## Co2FeAl(100)/tetragonal PbTiO3(100) interface
r2SCAN+rVV10 results
remark: this method failed a lab check: work of separation
work of separation W_sep: 2.92 J m-2

## t-ZrO2(001)/SrBi2O4(100) interface, fit 2
r2SCAN+rVV10 results
work of separation W_sep: 0.639 J m-2
minimum distance across the interface d_min: 2.07 angstrom
interface dipole Δ: 2.23 eV

## RbTmS2(10-14)/KZnF3(110) interface
r2SCAN+rVV10 results
work of separation W_sep: 0.523 J m-2
minimum distance across the interface d_min: 2.20 angstrom
interface dipole Δ: 0.116 eV

## Mo3Al2C(110)/Ta(110) interface
r2SCAN+rVV10 results
work of separation W_sep: 4.57 J m-2
minimum distance across the interface d_min: 2.62 angstrom
contact potential: -0.779 eV

## trigonal La2O3(0001)/MgF2(110) interface
r2SCAN+rVV10 results
work of separation W_sep: 0.969 J m-2
minimum distance across the interface d_min: 1.93 angstrom
interface dipole Δ: -0.612 eV

## MoSi2(001)/Cu(100) interface, fit 4
r2SCAN+rVV10 results
work of separation W_sep: 3.28 J m-2
minimum distance across the interface d_min: 2.23 angstrom
contact potential: 0.0258 eV

## Ta2C(01-11)/LaPt2(110) interface
r2SCAN+rVV10 results
work of separation W_sep: 3.25 J m-2
minimum distance across the interface d_min: 2.12 angstrom
contact potential: 1.23 eV

## Co2AlSi2(01-11)/WC(10-10) interface
r2SCAN+rVV10 results
work of separation W_sep: 3.46 J m-2
minimum distance across the interface d_min: 1.85 angstrom
contact potential: -0.813 eV

## P21 HfZrO4(001) [ferroelectric hafnia (100)] on Fd-3m ZnAl2S4(100)
r2SCAN+rVV10 results
work of separation W_sep: 1.04 J m-2
minimum distance across the interface d_min: 1.83 angstrom
interface dipole Δ: -0.930 eV

## InP(110)/Ba3Nb2O8(01-12) interface
r2SCAN+rVV10 results
work of separation W_sep: 0.994 J m-2
minimum distance across the interface d_min: 2.20 angstrom
interface dipole Δ: 1.69 eV

## cubic La2O3(110)/SnO2(100) interface
r2SCAN+rVV10 results
work of separation W_sep: 0.829 J m-2
minimum distance across the interface d_min: 1.97 angstrom
interface dipole Δ: -2.00 eV

## Al(111)/Ta5Ge3(101) interface
r2SCAN+rVV10 results
work of separation W_sep: 3.08 J m-2
minimum distance across the interface d_min: 2.60 angstrom
contact potential: 0.242 eV

## ilmenite-type CaSnO3(0001)/hexagonal MoS2(0001) interface
r2SCAN+rVV10 results
work of separation W_sep: 0.457 J m-2
minimum distance across the interface d_min: 3.09 angstrom
interface dipole Δ: -0.755 eV

## BaPdS2(110)/hexagonal BN(0001) interface, fit 2
r2SCAN+rVV10 results
work of separation W_sep: 0.314 J m-2
minimum distance across the interface d_min: 3.17 angstrom
interface dipole Δ: 0.240 eV

## Cu3TaS4(110)/ThO2(110) interface
r2SCAN+rVV10 results
work of separation W_sep: 0.957 J m-2
minimum distance across the interface d_min: 1.87 angstrom
interface dipole Δ: 1.26 eV

## ZrSi2(010)/cubic HfO2(111) interface
r2SCAN+rVV10 results
remark: this method failed a lab check: work of separation
work of separation W_sep: 1.52 J m-2